{"formula": "diamond-cubic Ge", "sg": "Fd-3m", "case": "Pb on Ge's site, neutral, 1e20 defects/cm³", "xc": "PBEsol (partly with r2SCAN force constants) + T-matrix and Boltzmann transport", "remark": "the same calculation in r2SCAN missed its lab check; the host's gap nearly or wholly closes in this functional", "300 K lattice thermal conductivity with phonon MFPs boundary-limited to 20 nm [W/mK]": 5.92, "300 K lattice thermal conductivity with phonon MFPs boundary-limited to 100 nm [W/mK]": 11.0, "300 K lattice thermal conductivity with phonon MFPs boundary-limited to 1000 nm [W/mK]": 17.5}
{"formula": "the reaction Ru(tmm)(CO)2* → Ru(tmm)(CO)* + CO* on Ru(10-11)", "case": "tmm: trimethylenemethane", "xc": "optB88-vdW//rev-vdW-DF2", "remark": "this method puts whole depositions too far uphill", "ΔE_rxn (species adsorbed separately) [eV]": -0.32}